DFT results

Crystal	Symmetry	System	Functional	Remark	Result
Co2SnGe2	P-3m1	-	TM	doubtful: the cell isn't fully relaxed	density of electronic states g(E) within roughly 0.2 eV on either side of the Fermi level 0.532 states/eV per atom
Mg5PdAl	P4/mmm	-	SG4	-	density of electronic states g(E) within roughly 0.2 eV on either side of the Fermi level 0.334 states/eV per atom
Nb₃VGa₂C₂	No. 156	-	WC	-	density of electronic states g(E) within roughly 0.2 eV on either side of the Fermi level 0.485 states/eV per atom
platinum diselenide (PtSe₂)	No. 166	at p = 0.5 GPa	rVV10	-	density of electronic states g(E) within roughly 0.2 eV on either side of the Fermi level 0.096 states/eV per atom
ScHf₄Ti	No. 38	-	MS2	-	density of electronic states g(E) within roughly 0.2 eV on either side of the Fermi level 0.691 states/eV per atom
Co₇Al₂	No. 164	-	PBEsol	doubtful	density of electronic states g(E) within roughly 0.2 eV on either side of the Fermi level 1.294 states/eV per atom
platinum digermanide (PtGe₂)	No. 225	-	r2SCAN	-	density of electronic states g(E) within roughly 0.2 eV on either side of the Fermi level 0.372 states/eV per atom; mean magnitude of the group velocity on the Fermi surface 8.085 10⁵ m/s
RbErTe₂	No. 166	keeping the KErTe₂ lattice	LDA	doubtful	density of electronic states g(E) within roughly 0.2 eV on either side of the Fermi level 4.363 states/eV per atom
CuZn₃Te₄	No. 215	(110) plane strained biaxially by -2%	TM	-	density of electronic states g(E) within roughly 0.2 eV on either side of the Fermi level 0.484 states/eV per atom
Ti5V	P-62m	-	r2SCAN	-	density of electronic states g(E) within roughly 0.2 eV on either side of the Fermi level 1.372 states/eV per atom
Ti3Pd3GeSi2	P-62m	-	LDA	-	density of electronic states g(E) within roughly 0.2 eV on either side of the Fermi level 0.569 states/eV per atom
nickel monoboride (NiB)	No. 194	-	LDA	-	density of electronic states g(E) within roughly 0.2 eV on either side of the Fermi level 0.596 states/eV per atom; mean magnitude of the group velocity on the Fermi surface 3.619 10⁵ m/s
Hf3NbC2Si2	P3m1	-	HSE06	-	density of electronic states g(E) within roughly 0.2 eV on either side of the Fermi level 0.390 states/eV per atom
MgPdCuSi	No. 216	-	r2SCAN	-	density of electronic states g(E) within roughly 0.2 eV on either side of the Fermi level 0.250 states/eV per atom; mean magnitude of the group velocity on the Fermi surface 10.11 10⁵ m/s
1T-niobium ditelluride	-	+1.5% strain applied along the [11-20] axis	HSE06+D3(BJ)	-	density of electronic states g(E) within roughly 0.2 eV on either side of the Fermi level 0.500 states/eV per atom; mean magnitude of the group velocity on the Fermi surface 5.817 10⁵ m/s; energy relative to the unstrained structure 1.688 meV atom⁻¹; uniaxial stress (tension positive) 1.613 GPa
La₃Cu	No. 123	-	HSE06	-	density of electronic states g(E) within roughly 0.2 eV on either side of the Fermi level 1.116 states/eV per atom; mean magnitude of the group velocity on the Fermi surface 3.408 10⁵ m/s
rhombohedral nickel carbide	-	-1% strain applied along the [11-20] axis	r2SCAN	-	density of electronic states g(E) within roughly 0.2 eV on either side of the Fermi level 0.625 states/eV per atom; energy relative to the unstrained structure 0.477 meV atom⁻¹; uniaxial stress (tension positive) -1.597 GPa
HfCuSn	No. 186	[1-100] axis strained by +2%, remaining dimensions unchanged	r2SCAN	-	density of electronic states g(E) within roughly 0.2 eV on either side of the Fermi level 0.352 states/eV per atom; energy relative to the unstrained structure 4.657 meV atom⁻¹; uniaxial stress (tension positive) 3.935 GPa
InGaSbN	No. 129	-	r2SCAN	-	density of electronic states g(E) within roughly 0.2 eV on either side of the Fermi level 0.223 states/eV per atom
yttrium dicarbide (YC₂)	No. 191	keeping the YB₂ lattice	PBEsol	-	density of electronic states g(E) within roughly 0.2 eV on either side of the Fermi level 0.451 states/eV per atom; mean magnitude of the group velocity on the Fermi surface 6.635 10⁵ m/s
LaRhSi₂	No. 166	-	LDA	-	density of electronic states g(E) within roughly 0.2 eV on either side of the Fermi level 0.434 states/eV per atom; mean magnitude of the group velocity on the Fermi surface 4.289 10⁵ m/s
W2V2Si3Ge	Pm	on the lattice of W2Ti2Si3Ge	r2SCAN+SOC	-	density of electronic states g(E) within roughly 0.2 eV on either side of the Fermi level 0.669 states/eV per atom
Co2SiGe2	P-3m1	on the lattice of Co2GaGe2	HSE12s+SOC	-	density of electronic states g(E) within roughly 0.2 eV on either side of the Fermi level 0.280 states/eV per atom
Ta₄AlW₅	No. 123	-	OFR2	-	density of electronic states g(E) within roughly 0.2 eV on either side of the Fermi level 0.697 states/eV per atom